Hf3Zr3GaBi2 [P-62m, no. 189] was studied in AM05, where its near-Fermi-level density of states (DOS, window half-width ≈ 0.4 eV) equals 0.425 states/eV per atom.

YNiB4 [I4/mmm, no. 139] was studied in r²SCAN+rVV10, where its near-Fermi-level density of states (DOS, window half-width ≈ 0.4 eV) equals 0.250 states/eV per atom.

Within r2SCAN, the neutral strontium vacancy (V_Sr) in SrZnSb2 [I4/mmm, no. 139] (40-atom supercell) is found to have an avg. 1NN radial relaxation around the defect (+ outward, − inward) of -0.040 Å and a maximum displacement of a host atom from its unrelaxed position of 0.120 Å.

Within TASK, ruthenium replacing tin (Ru_Sn) in Sr2SnO4 [P4_2/ncm, no. 138] (on 1 of 4 sublattice sites) is found to have a net magnetic moment of the simulation cell (spin only) of 2 μ_B and a largest on-site spin moment of 1.536 μ_B.

A neutral P interstitial in Al8PAs7 [R3] (64-atom cell) was studied in r²SCAN+D3(BJ), where its net magnetic moment of the simulation cell (spin only) equals 1 μ_B and its largest on-site spin moment equals 0.226 μ_B.

The neutral germanium vacancy (V_Ge) (next to 4 Nb, 1 Sc and 4 Y) in YScNb2Ge2 [P4mm, no. 99] (24-atom host supercell, chemical potentials taken from the elemental phases) was studied in PBEsol, where its formation enthalpy equals 3.75 eV.

A (10-10)-oriented surface of V2WB6 [P6/mmm, no. 191] (slab thickness = 13.6 Å) was studied in PBEsol, where its E_vac − E_F equals 5.36 eV.

Within PBEsol, Nb substituting for Al (site 3 of 5) in TiAl3 [I4/mmm] (8.33% Nb) is found to have a near-Fermi-level density of states (DOS, window half-width ≈ 0.4 eV) of 0.436 states/eV per atom.

Within r2SCAN, HfZr3Sb2P2 [P3m1, no. 156] (remark: without LO-TO splitting) is found to have a maximum zone-center phonon frequency (no LO-TO splitting) of 371 cm⁻¹.

Within HSE06, a (100)-oriented surface of PtAu3 [I4/mmm, no. 139] (slab thickness = 4.1 Å) is found to have a near-Fermi-level density of states (DOS, window half-width ≈ 0.2 eV) of 0.413 states/eV per atom.

Within r2SCAN, a (010)-oriented surface of Ca2MgWO6 [P2_1/c, no. 14] (slab thickness = 8.3 Å) is found to have an ionization energy of 5.76 eV.

Within PBEsol, Ti substituting for U in LiCaUF8 [I-4] (1 in 4) is found to have a unit-cell edge length a of 5.182 Å, a c lattice constant of 10.67 Å, an avg. dopant–NN distance (8 neighbors) of 2.017 Å and an atomic volume change ΔΩ/Ω_0 of -4.032 %.

InAsP2Se6 [P2_1, no. 4] was studied in r2SCAN, where its V/N equals 27.6 Å^3/atom.

Hf4GePN2 [P-6m2, no. 187] was studied in PET-MAD-S 1.6 (machine-learned potential), where its elastic constant C44 equals 166.6 GPa, its VRH Poisson's ratio equals 0.227, its polycrystalline longitudinal elastic wave velocity v_l equals 5.435 km/s, its transverse wave speed c_T in a polycrystalline solid equals 3.232 km/s and its elastic Debye temperature θ_D equals 432.5 K.

Within HSE06, the (100) surface of InGa2P3 [C2] (11.8 Å film) is found to have a specific surface energy of 0.76 J m-2.

The (010) surface of Ta5Rh [Cmmm] (6.8 Å film) was studied in r2SCAN, where its E_vac − E_F equals 4.81 eV.